amorphous InGaZnO4, Zn atom (with a share of the trapped electrons; neighbours O at 1.99, 1.99 and 2.19 Å; nearest metal In at 2.55 Å; 1.61 Å from the defect) at an O vacancy holding one H (charge -1; as H on metal; the missing O was bonded to 3 In and 1 Zn; nearest metals Zn at 1.6 Å, In at 1.9 Å, In at 2.4 Å, In at 2.4 Å and Ga at 3.5 Å) by r2SCAN ΔSCF (remark: not checked against measurements; a learned potential made the glass; metals trap two of the electrons, and in HSE06 such forms are almost never as stable as charge +1; without the cell's charged background, about 0.2 eV higher per unit of positive charge) → Zn 2p core-level shift (CLS) from the mean Zn binding energy in the pristine film 0.33 eV